DFT results

With DFT-HSE06, we obtain for Cu5O4(AsO4)2 in P-1, #2 a calculated minimum direct band gap of 1.80 eV.
Calculations on C5H12ClNO in P21/c, #14 with r2SCAN+rVV10 yield a NN H–O separation of 0.98 angstrom, a NN H–N separation of 1.03 angstrom, a NN C–H separation of 1.09 angstrom and a NN H–Cl separation of 2.13 angstrom.
Calculations on Na2Sn(PO4)2 in P-3 with DFT-r2SCAN yield an average partial charge on sodium by Bader partitioning of 0.91 e, an average partial charge on tin by Bader partitioning of 2.74 e, an average partial charge on phosphorus by Bader partitioning of 3.88 e and an average partial charge on oxygen by Bader partitioning of -1.54 e.
Calculations on CeNi(BO3)2 in R-3, #148 with r2SCAN+U yield a hole effective mass in the ab plane of 4.4 m_e and a c-axis hole mass mh,c of 9.3 m_e.
With r2SCAN+rVV10, we obtain for C12H12CdO6 in C2/c, #15 a density of states effective mass for electrons of 4.9 m_e, an effective conduction band density of states (300 K) of 2.7e+20 cm⁻³, a ΔE to next CB of 0.00 eV, a hole effective mass of 6.2 m_e, a hole DOS effective mass of 9.0 m_e and a valence band effective density of states Nv at 300 K of 6.8e+20 cm⁻³.
With DFT-r2SCAN, we obtain for Sc2Rh5Ga in Pbam an unscreened Drude plasma energy of 3.13 eV, a minimum unscreened ħω_p over polarizations of 2.97 eV, a lowest volume plasmon energy Ep of 11.20 eV, a solar absorptivity of the opaque material of 41 %, a T_vis of a 10 nm film of 22 % and an energy width ΔE of the hyperbolic window of 0.00 eV.
Calculations on RbU(BO3)2 in R-3, #148 with r2SCAN+U yield a NN B–O separation of 1.37 angstrom, a NN U–O separation of 2.15 angstrom and a NN Rb–O separation of 3.00 angstrom.
Calculations on Bi2V3(PO4)6 in P1, #1 with r2SCAN+U yield a formation energy per atom of -2.30 eV/atom.
With r2SCAN+rVV10 shifted to the HSE06 gap, we obtain for Sr4Bi6Se13 in P21/m, #11 a calculated blueshift of the absorption onset from the bandgap of 0.04 eV, a direct absorption edge (α = 10 μm⁻¹) of 1.95 eV, an optical absorption coefficient for vertical transitions at a wavelength of 589 nm of 14 per μm and an ideal solar cell efficiency η (thickness L = 0.5 μm, direct absorption) of 25.5 %.
With DFT-r2SCAN, we obtain for V2IrPd in P4/mmm, #123 an interband part of Im ε(ω) at a photon energy of 3 eV of 25 and an interband part of Im ε(ω) at a photon energy of 5 eV of 9.9.
With DFT-r2SCAN, we obtain for La3Rh3Ga in Cmcm, #63 an unscreened Drude plasma energy of 2.57 eV, a minimum unscreened ħω_p over polarizations of 1.96 eV, a lowest volume plasmon energy Ep of 11.13 eV, a solar absorptivity of the opaque material of 43 %, a T_vis of a 10 nm film of 24 % and an energy width ΔE of the hyperbolic window of 0.00 eV.
Calculations on LiSbS2 in C2/c, #15 with r2SCAN + spin-orbit coupling yield a spin-orbit-induced spin splitting in the valence band of 0.00 meV, a valence-band linear Rashba/Dresselhaus spin-splitting coefficient of 0.00 eV Å, a SOC-induced conduction-band spin splitting of 0.00 meV and a conduction-band spin-splitting coefficient α of 0.00 eV Å.
Calculations on Ca2Pd4AlSi3 in P-4m2, #115 with DFT-r2SCAN yield a volume per atom of 17.7 Å^3/atom.
With r2SCAN+rVV10, we obtain for TlHBr2 in I4/mcm, #140 an electron effective mass in the ab plane of 0.35 m_e and an electron effective mass along the c axis of 0.25 m_e.
Calculations on Sn4TeSe3 in Pm with r2SCAN+rVV10 yield a bulk modulus K of 29 GPa.
Calculations on CaCrF5 in C2/c, #15 with r2SCAN+U yield a magnitude of the Cr quadrupole coupling constant of 18.9 MHz and a highest zero-field quadrupole resonance frequency of the Cr nuclei of 10.8 MHz.